Simulation summary

DFT (r2SCAN) run on tetragonal Rh4MgGe6 in I-42m, no. 121 finished: reflectance (450 nm) = 46 %, reflectance (550 nm) = 49 %, reflectance (633 nm) = 45 %, reflectance (650 nm) = 45 %
DFT (r2SCAN) run on La2Mg3Ag2 in C2/m finished: reflectance (450 nm) = 59 %, reflectance (550 nm) = 64 %, reflectance (633 nm) = 66 %, reflectance (650 nm) = 66 %
DFT (r2SCAN) run on TiV2Ru in Immm finished: reflectance (450 nm) = 59 %, reflectance (550 nm) = 61 %, reflectance (633 nm) = 58 %, reflectance (650 nm) = 58 %
r²SCAN+rVV10 run on orthorhombic ZnTe5 in Cmmm, no. 65 finished: reflectance (450 nm) = 69 %, reflectance (550 nm) = 76 %, reflectance (633 nm) = 79 %, reflectance (650 nm) = 80 %
DFT (r2SCAN) run on tetragonal SnCuPd in I4mm, no. 107 finished: reflectance (450 nm) = 48 %, reflectance (550 nm) = 54 %, reflectance (633 nm) = 69 %, reflectance (650 nm) = 72 %
DFT (r2SCAN) run on monoclinic Zr3Te in P21/m, no. 11 finished: reflectance (450 nm) = 50 %, reflectance (550 nm) = 51 %, reflectance (633 nm) = 53 %, reflectance (650 nm) = 53 %
DFT (r2SCAN) run on orthorhombic Au5Cu6Ni in Cmmm, no. 65 finished: reflectance (450 nm) = 55 %, reflectance (550 nm) = 64 %, reflectance (633 nm) = 71 %, reflectance (650 nm) = 71 %
DFT (r2SCAN) run on tetragonal BiPd12Y3 in P4/mmm, no. 123 finished: reflectance (450 nm) = 54 %, reflectance (550 nm) = 52 %, reflectance (633 nm) = 48 %, reflectance (650 nm) = 48 %
DFT (r2SCAN) run on monoclinic Ga2Zn8Ag in C2/m, no. 12 finished: reflectance (450 nm) = 78 %, reflectance (550 nm) = 81 %, reflectance (633 nm) = 82 %, reflectance (650 nm) = 82 %
DFT (r2SCAN) run on trigonal Sn2AgNi in P-3m1, no. 164 finished: reflectance (450 nm) = 60 %, reflectance (550 nm) = 57 %, reflectance (633 nm) = 59 %, reflectance (650 nm) = 59 %
DFT (r2SCAN) run on monoclinic In3Ba2Ge in Cm, no. 8 finished: reflectance (450 nm) = 54 %, reflectance (550 nm) = 51 %, reflectance (633 nm) = 50 %, reflectance (650 nm) = 50 %
DFT (r2SCAN) run on cubic IrNi8S8 in Fm-3m, no. 225 finished: reflectance (450 nm) = 41 %, reflectance (550 nm) = 55 %, reflectance (633 nm) = 56 %, reflectance (650 nm) = 55 %
DFT (r2SCAN) run on orthorhombic CoFe7 in Immm, no. 71 finished: reflectance (450 nm) = 50 %, reflectance (550 nm) = 52 %, reflectance (633 nm) = 54 %, reflectance (650 nm) = 55 %
DFT (r2SCAN) run on hexagonal Al3CuHf3Ge2 in P-62m, no. 189 finished: reflectance (450 nm) = 54 %, reflectance (550 nm) = 53 %, reflectance (633 nm) = 53 %, reflectance (650 nm) = 53 %
DFT (r2SCAN) run on NbWCrMn in F-43m finished: reflectance (450 nm) = 61 %, reflectance (550 nm) = 62 %, reflectance (633 nm) = 65 %, reflectance (650 nm) = 66 %
DFT (r2SCAN) run on tetragonal NbTi2Ge2 in P4/mbm, no. 127 finished: reflectance (450 nm) = 48 %, reflectance (550 nm) = 49 %, reflectance (633 nm) = 50 %, reflectance (650 nm) = 50 %
r²SCAN+rVV10 run on In3Te2Se in I4/mmm finished: reflectance (450 nm) = 55 %, reflectance (550 nm) = 36 %, reflectance (633 nm) = 21 %, reflectance (650 nm) = 18 %
DFT (r2SCAN) run on tetragonal Ag5Sc4Ca in P4/mmm, no. 123 finished: reflectance (450 nm) = 38 %, reflectance (550 nm) = 38 %, reflectance (633 nm) = 48 %, reflectance (650 nm) = 51 %
DFT (r2SCAN) run on tetragonal RuCo4Sc5 in P4/mmm, no. 123 finished: reflectance (450 nm) = 47 %, reflectance (550 nm) = 49 %, reflectance (633 nm) = 48 %, reflectance (650 nm) = 48 %
DFT (r2SCAN) run on tetragonal GaRh5Mg4 in P4/mmm, no. 123 finished: reflectance (450 nm) = 50 %, reflectance (550 nm) = 53 %, reflectance (633 nm) = 54 %, reflectance (650 nm) = 55 %
DFT (r2SCAN) run on SrAgIn3 in I4mm finished: reflectance (450 nm) = 60 %, reflectance (550 nm) = 56 %, reflectance (633 nm) = 61 %, reflectance (650 nm) = 62 %
DFT (r2SCAN) run on tetragonal Ni9CeSi2 in I41/amd, no. 141 finished: reflectance (450 nm) = 61 %, reflectance (550 nm) = 66 %, reflectance (633 nm) = 67 %, reflectance (650 nm) = 67 %
r²SCAN+rVV10 run on monoclinic ordered BaSb0.5As0.5 in Cm, no. 8 finished: reflectance (450 nm) = 34 %, reflectance (550 nm) = 34 %, reflectance (633 nm) = 32 %, reflectance (650 nm) = 32 %
DFT (r2SCAN) run on tetragonal Zn2ScCa in P4/mmm, no. 123 finished: reflectance (450 nm) = 47 %, reflectance (550 nm) = 45 %, reflectance (633 nm) = 41 %, reflectance (650 nm) = 41 %